{"compound": "clean Cu₂O(111)", "system": "ordered monolayer of the amine C4H11N (R-NH2 → RNH2*, R = butyl)", "method": "rev-vdW-DF2", "remark": "not checked against measurements; a non-stoichiometric surface may be more stable; a small difference, which magnifies errors; at one density or more, not every molecule is bonded to the surface; at one density or more, includes a rearrangement of the surface", "differential reaction energy per molecule from 3.23 to 4.84 molecules/nm² (negative = favorable) [eV]": -0.7}
{"compound": "pristine m-WO₃(001)", "system": "ordered monolayer of the thiol C6HF5S (R-SH → RS* + H*, R = pentafluorophenyl, H* on a surface anion)", "method": "rev-vdW-DF2", "remark": "not checked against measurements; a small difference, which magnifies errors; at one density or more, protons moved, so the layer isn't quite the equation's product", "differential reaction energy per molecule from 1.84 to 3.69 molecules/nm² (negative = favorable) [eV]": -0.9}
{"compound": "bare Cu(100)", "system": "ordered monolayer of the carboxylic acid C8H8O2 (R-COOH → RCOO* + ½ H2, R = benzyl)", "method": "optB88-vdW on rev-vdW-DF2 geometries", "remark": "not checked against measurements; a small difference, which magnifies errors", "differential reaction energy per molecule from 3.94 to 4.51 molecules/nm² (negative = favorable) [eV]": -1.3, "differential reaction energy per molecule from 4.51 to 5.26 molecules/nm² (negative = favorable) [eV]": -0.3}
{"compound": "bare Pt(111)", "system": "ordered monolayer of the carboxylic acid C3H6O2 (R-COOH → RCOO* + ½ H2, R = ethyl)", "method": "BEEF-vdW on rev-vdW-DF2 geometries", "remark": "not checked against measurements; a small difference, which magnifies errors", "differential reaction energy per molecule from 3.75 to 4.28 molecules/nm² (negative = favorable) [eV]": -0.1, "differential reaction energy per molecule from 4.28 to 5.00 molecules/nm² (negative = favorable) [eV]": 0.2}